Calculations on a 2D sheet of CuAsSe<sub>2</sub> (space group Pnma, no. 62) (1 layer thick) with r2SCAN+rVV10 yield a formation enthalpy of -0.03 eV/atom.
Calculations on Ca<sub>3</sub>MgO<sub>8</sub> (space group R-3, no. 148) with SevenNet-l3i5 (machine-learned potential) yield a formation enthalpy of -1.86 eV/atom.
With r2SCAN, we obtain for CoCu<sub>8</sub> (space group I4/mmm, no. 139) (remark: doubtful: it includes the strain energy of another functional's geometry) a formation enthalpy of 0.06 eV/atom.
Calculations on Na<sub>4</sub>C<sub>4</sub>PN<sub>3</sub> (space group Fmm2, no. 42) with HSE06 yield a formation enthalpy of 0.03 eV/atom.
With WC, we obtain for Y<sub>2</sub>Sc<sub>2</sub>AlN<sub>5</sub> (space group C2/m, no. 12) (remark: doubtful: it includes the strain energy of another functional's geometry) a formation enthalpy of -1.95 eV/atom.
Calculations on Ba<sub>2</sub>AuSi (space group R3m, no. 160) with HSE06 (remark: doubtful: it includes the strain energy of another functional's geometry) yield a formation enthalpy of -0.54 eV/atom.
With PBEsol, we obtain for ordered Sr<sub>0.5</sub>Ca<sub>0.5</sub>PdP (space group Pmm2, no. 25) a formation enthalpy of -1.04 eV/atom.
With MACE-MPA-0 (machine-learned potential), we obtain for RuNi<sub>4</sub>Al<sub>5</sub> (space group P4/m, no. 83) a formation enthalpy of -0.67 eV/atom.
With r2SCAN, we obtain for ordered CrFe<sub>2</sub>Al<sub>0.25</sub>Ga<sub>0.75</sub> (space group P-43m, no. 215) a formation enthalpy of 0.06 eV/atom.
With LDA, we obtain for IrRh<sub>2</sub>Ni<sub>2</sub>Al<sub>5</sub> (space group R3m, no. 160) a formation enthalpy of -0.89 eV/atom.
With PBEsol, we obtain for AgAuPdSn (space group P3m1, no. 156) a formation enthalpy of -0.07 eV/atom.
With vdW-DF3-opt2, we obtain for ordered HfS<sub>1.5</sub>Se<sub>0.5</sub> (space group P-3m1, no. 164) (remark: doubtful: it includes the strain energy of another functional's geometry) a formation enthalpy of -1.64 eV/atom.
Calculations on KLiCrO4 (space group I-4) with r2SCAN+rVV10 yield a formation enthalpy of -2.12 eV/atom.
Calculations on CsRbTlSb (space group Imm2, no. 44) with PET-OMat-S+D3(BJ) (machine-learned potential) (remark: doubtful: it relaxed to a cell whose proportions differ from the given one's by over 8%) yield a formation enthalpy of -0.31 eV/atom.
With r2SCAN+SOC, we obtain for Ga<sub>3</sub>Al<sub>4</sub>N<sub>3</sub>As<sub>4</sub> (space group Imm2, no. 44) (remark: doubtful: it includes the strain energy of another functional's geometry) a formation enthalpy of -0.46 eV/atom.
Calculations on YScAlN<sub>3</sub> (space group Cm, no. 8) with PBEsol yield a formation enthalpy of -1.56 eV/atom.